We ran DFT (PBEsol) on a neutral zinc monovacancy in RbLiZnSe2 (I-4m2) (25-site supercell) (remark: doubtful: the moment doesn't fit the electron count, so bands are partly filled on this k-mesh) and found that its total spin magnetic moment of the cell is 1.205 μ_B and its maximum spin magnetic moment on a single atom is 0.098 μ_B. We ran HSE06 hybrid DFT on a neutral cadmium monovacancy in cadmium(II) oxide (I4/m) (24-site supercell) and found that its calculated energy of the lowest unoccupied state relative to the highest occupied state is 0.246 eV, its total spin magnetic moment of the cell is 2 μ_B and its maximum spin magnetic moment on a single atom is 0.836 μ_B. When a neutral B interstitial in Y3GeTe2 (P-3m1) (24-atom cell) is calculated with r2SCAN meta-GGA, the maximum host-atom displacement is 0.723 Å. When a substitutional silver impurity at the aluminum site in rock-salt aluminum nitride (1/27 substitution) is calculated with DFT (PBEsol) (remark: doubtful: the moment doesn't fit the electron count, so bands are partly filled on this k-mesh), the total spin magnetic moment of the cell is 1.45 μ_B and the maximum spin magnetic moment on a single atom is 0.456 μ_B.